DFT results

We ran r²SCAN on SrPtGe2Si in I4mm and found that its 400–700 nm absorption cross section per volume of a sphere in water in the small-particle limit is 15 μm²/μm³ and its 700–1350 nm absorption cross section per volume of a sphere in water in the small-particle limit is 5.7 μm²/μm³.
We ran r²SCAN on Hf2Pd3Pt3 in Pmmm and found that its 400–700 nm absorption cross section per volume of a sphere in water in the small-particle limit is 6.2 μm²/μm³ and its 700–1350 nm absorption cross section per volume of a sphere in water in the small-particle limit is 1.1 μm²/μm³.
When Fe2CrAl in P4mm is calculated with r²SCAN, the 400–700 nm absorption cross section per volume of a sphere in water in the small-particle limit is 14 μm²/μm³ and the 700–1350 nm absorption cross section per volume of a sphere in water in the small-particle limit is 3.9 μm²/μm³.
We ran r²SCAN on CuIn5 in I4/mcm and found that its 400–700 nm absorption cross section per volume of a sphere in water in the small-particle limit is 5.3 μm²/μm³ and its 700–1350 nm absorption cross section per volume of a sphere in water in the small-particle limit is 1.3 μm²/μm³.
When CaRhSb2 in R3m is calculated with r2SCAN+rVV10, the 400–700 nm absorption cross section per volume of a sphere in water in the small-particle limit is 18 μm²/μm³ and the 700–1350 nm absorption cross section per volume of a sphere in water in the small-particle limit is 5.6 μm²/μm³.
We ran r²SCAN on Sr2PtIrN2 in Pmmm and found that its 400–700 nm absorption cross section per volume of a sphere in water in the small-particle limit is 29 μm²/μm³ and its 700–1350 nm absorption cross section per volume of a sphere in water in the small-particle limit is 5.1 μm²/μm³.
When Ni2Pt2GeSi in P4mm is calculated with r²SCAN, the 400–700 nm absorption cross section per volume of a sphere in water in the small-particle limit is 15 μm²/μm³ and the 700–1350 nm absorption cross section per volume of a sphere in water in the small-particle limit is 4.7 μm²/μm³.
We ran r²SCAN on Pt9GaSn2 in P4/mmm and found that its 400–700 nm absorption cross section per volume of a sphere in water in the small-particle limit is 9.5 μm²/μm³ and its 700–1350 nm absorption cross section per volume of a sphere in water in the small-particle limit is 2.1 μm²/μm³.
When Ca2Cu3Ga2 in C2/m is calculated with r²SCAN, the 400–700 nm absorption cross section per volume of a sphere in water in the small-particle limit is 25 μm²/μm³ and the 700–1350 nm absorption cross section per volume of a sphere in water in the small-particle limit is 4.8 μm²/μm³.
When Zr3P2 in Pnma is calculated with r²SCAN, the 400–700 nm absorption cross section per volume of a sphere in water in the small-particle limit is 16 μm²/μm³ and the 700–1350 nm absorption cross section per volume of a sphere in water in the small-particle limit is 5.4 μm²/μm³.
When Y2Pt in Pnma is calculated with r²SCAN, the 400–700 nm absorption cross section per volume of a sphere in water in the small-particle limit is 22 μm²/μm³ and the 700–1350 nm absorption cross section per volume of a sphere in water in the small-particle limit is 7.2 μm²/μm³.
When TaAl7 in Fm-3m is calculated with r²SCAN, the 400–700 nm absorption cross section per volume of a sphere in water in the small-particle limit is 12 μm²/μm³ and the 700–1350 nm absorption cross section per volume of a sphere in water in the small-particle limit is 1.9 μm²/μm³.
When SrPd3Sn2 in P6/mmm is calculated with r²SCAN, the 400–700 nm absorption cross section per volume of a sphere in water in the small-particle limit is 23 μm²/μm³ and the 700–1350 nm absorption cross section per volume of a sphere in water in the small-particle limit is 8.7 μm²/μm³.
When La4ZnAl3 in R-3m is calculated with r²SCAN, the 400–700 nm absorption cross section per volume of a sphere in water in the small-particle limit is 14 μm²/μm³ and the 700–1350 nm absorption cross section per volume of a sphere in water in the small-particle limit is 3.5 μm²/μm³.
When Cu12GaGe3 in P4/mmm is calculated with r²SCAN, the 400–700 nm absorption cross section per volume of a sphere in water in the small-particle limit is 27 μm²/μm³ and the 700–1350 nm absorption cross section per volume of a sphere in water in the small-particle limit is 1.7 μm²/μm³.
When Ca8Mg2Al in Imm2 is calculated with r²SCAN, the 400–700 nm absorption cross section per volume of a sphere in water in the small-particle limit is 50 μm²/μm³ and the 700–1350 nm absorption cross section per volume of a sphere in water in the small-particle limit is 6.1 μm²/μm³.
When Ba2AgZn6Ga in C2/m is calculated with r²SCAN, the 400–700 nm absorption cross section per volume of a sphere in water in the small-particle limit is 18 μm²/μm³ and the 700–1350 nm absorption cross section per volume of a sphere in water in the small-particle limit is 5.0 μm²/μm³.
When CaZnSi in P63/mmc is calculated with r²SCAN, the 400–700 nm absorption cross section per volume of a sphere in water in the small-particle limit is 17 μm²/μm³ and the 700–1350 nm absorption cross section per volume of a sphere in water in the small-particle limit is 2.6 μm²/μm³.
We ran r2SCAN+rVV10 on LiSc2Te3 in Immm and found that its 400–700 nm absorption cross section per volume of a sphere in water in the small-particle limit is 7.5 μm²/μm³ and its 700–1350 nm absorption cross section per volume of a sphere in water in the small-particle limit is 9.3 μm²/μm³.
When MgAg3 in P6_3/mmc is calculated with r²SCAN, the 400–700 nm absorption cross section per volume of a sphere in water in the small-particle limit is 19 μm²/μm³ and the 700–1350 nm absorption cross section per volume of a sphere in water in the small-particle limit is 1.0 μm²/μm³.
When CsRu2O8 in R-3m is calculated with r²SCAN, the 400–700 nm absorption cross section per volume of a sphere in water in the small-particle limit is 0.69 μm²/μm³ and the 700–1350 nm absorption cross section per volume of a sphere in water in the small-particle limit is 0.07 μm²/μm³.
When Ba2AgZn4Al3 in P-4m2 is calculated with r²SCAN, the 400–700 nm absorption cross section per volume of a sphere in water in the small-particle limit is 19 μm²/μm³ and the 700–1350 nm absorption cross section per volume of a sphere in water in the small-particle limit is 5.5 μm²/μm³.
When SrPd in P63/mmc is calculated with r²SCAN, the 400–700 nm absorption cross section per volume of a sphere in water in the small-particle limit is 26 μm²/μm³ and the 700–1350 nm absorption cross section per volume of a sphere in water in the small-particle limit is 9.6 μm²/μm³.
We ran r²SCAN on La5Zn2In5 in C2/m and found that its 400–700 nm absorption cross section per volume of a sphere in water in the small-particle limit is 16 μm²/μm³ and its 700–1350 nm absorption cross section per volume of a sphere in water in the small-particle limit is 4.2 μm²/μm³.